Q: What does GGA-PBE give for a neutral As interstitial in Ga5Al2As7 [Cm] (42-atom cell, from the pure elements) (remark: doubtful: it includes the strain energy of another functional's geometry)?
A: The defect formation energy is 3.5 eV.

Task: estimate the LDA result for a neutral Li interstitial in WMoSeTe3 [P3m1] (supercell size: 24 atoms, reference: pure elements) (remark: doubtful: it includes the strain energy of another functional's geometry).
Answer: defect formation energy -0.6 eV